| Formula | Symmetry | Case | Functional | Remark | Defect formation enthalpy ΔHf [eV] |
|---|---|---|---|---|---|
| monoclinic La6As2SeS3 | C2/m | neutral S self-interstitial (S_i), 36-atom cell, from the pure elements | SevenNet-0 (machine-learned potential) | - | 0.49 |
| CaAgBi | Cmc21 | neutral Cu interstitial, 24-atom cell, from the pure elements | vdW-DF2 | doubtful: it includes the strain energy of another functional's geometry | 1.57 |